[r²SCAN] amorphous indium zinc oxide with an atomic In:Zn ratio of 2:1, In atom (bonded to 5 O; 3.97 Å from the defect) at two interstitial H from a split H2 (charge 0; as one H on metal and a hydroxyl; the metals nearest to either H are Zn at 1.8 Å, In at 2.0 Å, Zn at 2.5 Å, In at 2.6 Å and In at 2.6 Å) (remark: not checked against measurements; a learned potential made the glass; with the core hole its sign may differ): initial-state In 1s core-level shift (CLS) from the mean In binding energy in the defect-free film = -0.18 eV, In 1s binding energy shift without final-state effects, relative to the same atom in the absence of the defect = 0.06 eV